Calculations on atomic H adsorbed on Ru(0001) precovered with 1.3 chd per nm² (1.59 nm² cell, chd: 1,3-cyclohexadiene) with RPBE//rev-vdW-DF2 (remark: the same calculation in rev-vdW-DF2 missed its lab check on clean surfaces; the search may have missed a lower arrangement of the layer; the clean surface's cell may differ in width) yield a ΔE_ads relative to the clean surface (positive = weaker adsorption) of 0.02 eV.